## ZrMnAu (C2/m)
DFT (PBEsol) results
ΔEf: -0.13 eV/atom

## Ti₆TaVC₄ (Cm)
DFT-LDA results
remark: doubtful: it includes the strain energy of another functional's geometry
ΔEf: -0.62 eV/atom

## Mo₄FeSe₈ (F4̄3m)
MACE-MPA-0 (machine-learned potential) results
ΔEf: -0.49 eV/atom

## YScN₂ (P4/mmm)
SevenNet-l3i5 (machine-learned potential) results
ΔEf: -1.75 eV/atom

## CaTa2O6 (P42/mnm)
DFT (PBE) results
ΔEf: -2.97 eV/atom

## TiV₃Co₄Si₄ (Pm)
revTPSS results
remark: doubtful: it includes the strain energy of another functional's geometry
ΔEf: -0.72 eV/atom

## WNiP₂ (P3̄m1)
PET-OMat-S (machine-learned potential) results
ΔEf: -0.39 eV/atom

## CdSnSi₂O₇ (C2)
revPBE results
ΔEf: -1.91 eV/atom

## V₃PdCu₃Zn (P4mm)
PET-MAD-S 1.6 (machine-learned potential) results
ΔEf: -0.04 eV/atom

## Hf2WCrN2 (P4mm)
PET-OMat-S (machine-learned potential) results
ΔEf: -1.14 eV/atom

## Tl₃AsSe₃ (thallium arsenic selenide) (R3m)
SevenNet-l3i5 (machine-learned potential) results
ΔEf: -0.33 eV/atom

## ordered Ga₀.₇₅Al₀.₂₅As (Cm)
DFT (PBE) results
remark: doubtful: it includes the strain energy of another functional's geometry
ΔEf: -0.35 eV/atom